Computed values

Formula  Space group  Functional  Result
Hf2ZnN  Cmcm  r2SCAN  density of states within about 0.2 eV of the Fermi energy 0.369 states/eV per atom
Zn₇HgS₆Se₂  P3m1, No. 156  Stillinger-Weber (force field)  G_Hill 28.84 GPa; E_Hill 77.49 GPa; C11 119.2 GPa; C12 61.78 GPa; C13 61.62 GPa; C33 135.3 GPa